Computed values

Task: estimate the PW91 result for rhombohedral TlErSe2 (space group #166).
Answer: magnetic moment 0.71 Bohr magnetons per atom

Q: What does PBEsol give for NiAs-type CrSb (space group P63/mmc)?
A: The magnetic moment is 1.30 Bohr magnetons per atom.

Q: What does r2SCAN give for tetragonal Mn3MoSr4O12 (space group #123)?
A: The magnetic moment is 0.55 Bohr magnetons per atom.

Q: What does WC give for tetragonal CuPr2O4 (space group #139)?
A: The magnetic moment is 0.50 Bohr magnetons per atom.

Q: What does PBEsol give for CoAg (space group P-6m2)?
A: The magnetic moment is 0.85 Bohr magnetons per atom.

Task: estimate the PBE+U result for orthorhombic Tl4NiGd (space group #63).
Answer: magnetic moment 1.22 Bohr magnetons per atom

Q: What does PBE give for trigonal Ni2MnO3 (space group #164) (on the lattice of CuNi2O3)?
A: The magnetic moment is 1.24 Bohr magnetons per atom.

Q: What does r2SCAN give for trigonal MnMg4O5 (space group #156)?
A: The magnetic moment is 0.50 Bohr magnetons per atom.

Task: estimate the PBEsol result for monoclinic Ti3WO8 (space group #12) (remark: doubtful: the run may have ended in a false, metastable or unconverged electronic or spin state).
Answer: magnetic moment 0.06 Bohr magnetons per atom

Q: What does PBE+U give for orthorhombic AgV2O4 (space group #51)?
A: The magnetic moment is 0.43 Bohr magnetons per atom.

Task: estimate the HSE06 result for MnS2 (space group Pa-3).
Answer: magnetic moment 0.33 Bohr magnetons per atom

Task: estimate the PBE+U result for GdAlB4 (space group Cmmm).
Answer: magnetic moment 0.00 Bohr magnetons per atom

Q: What does PBE give for Nb2MnSi6 (space group C222) (+1% biaxial strain in the (001) plane)?
A: The magnetic moment is 0.10 Bohr magnetons per atom.

Q: What does rev-vdW-DF2 give for cubic FeCo3 (space group #221)?
A: The magnetic moment is 1.82 Bohr magnetons per atom.

Task: estimate the rVV10 result for trigonal In3Au3Co2 (space group #156) (+1.5% uniaxial strain along [0001]).
Answer: magnetic moment 0.37 Bohr magnetons per atom

Q: What does PBE+U give for monoclinic Mn2LaO4 (space group #15)?
A: The magnetic moment is 0.00 Bohr magnetons per atom.